DFT results

Formula & Space group & System & measured & Method & Remark & EA [eV] \\
\hline
ordered Zr$_{0.5}$Ti$_{0.5}$O$_{2}$ & P2$_{1}$, No. 4 & (001) surface, 5.1 Å film & - & r²SCAN & - & 1.57 \\
MoSeTe & P6$_{3}$mc, No. 186 & sheet, 3 layers & - & DFT-LDA & doubtful & 5.57 \\
BP & R-3m & (11-20) surface, 8.1 Å film & - & GGA-PBE & - & 5.04 \\
brucite-type H$_{2}$CdO$_{2}$ & - & sheet, 4 layers & - & HSE06@PBE & - & 2.10 \\
BN & P$\bar{6}$m2, No. 187 & sheet, 3 layers & BN (cubic, F-43m): electron affinity -0.3 eV & SCAN & - & 1.12 \\
In$_{3}$PAs$_{2}$ & P3m1, No. 156 & (11$\bar{2}$0) surface, 8.6 Å film & - & DFT-LDA & - & 4.40 \\
BiSbTe$_{3}$ & R3m, No. 160 & sheet, 1 layer & - & r2SCAN+rVV10 & doubtful & 4.16 \\
hawleyite (CdS) & - & (110) surface, 8.2 Å film & CdS (P63mc): electron affinity 4.5 eV & GGA-PBE & - & 4.22 \\
In$_{2}$NAs & Pmn2$_{1}$, No. 31 & (100) surface, 7.8 Å film & - & GGA-PBE & - & 4.39 \\
In3AlGa2P3As3 & Cm & (010) surface, 12.2 Å film & - & HSE06@PBE & - & 3.76 \\
ordered In$_{0.5}$Ga$_{0.5}$Se & P6$_{3}$mc, No. 186 & sheet, 1 layer & - & PBE+D3(BJ) & doubtful & 4.22 \\
CsKO & F$\bar{4}$3m, No. 216 & (110) surface, 9.3 Å film & - & PBE+D3(BJ) & - & 1.16 \\
Sc$_{2}$AlN$_{3}$ & P$\bar{3}$m1, No. 164 & (10$\bar{1}$0) surface, 5.4 Å film & - & GGA-PBEsol & - & 3.19 \\
InGa2As2Sb & P3m1 & (11-20) surface, 4.3 Å film & - & r2SCAN+D3(BJ) & - & 3.67 \\
Ta2O5 & Cmmm & (010) surface, 6.5 Å film & Ta2O5 (phase not stated): electron affinity 3.3 eV & GGA-PBE & - & 3.56 \\
NaLuO2 & I41/amd & (001) surface, 5.0 Å film & - & PBE0@PBE & - & 1.24 \\
rock salt GaN & - & (001) surface, 8.4 Å film & GaN (P63mc): electron affinity 4.11 eV (n-type) & r²SCAN & - & 4.04 \\
β-SiC & - & (110) surface, 9.3 Å film, hydrogen-capped & - & HSE06@PBE & - & 2.71 \\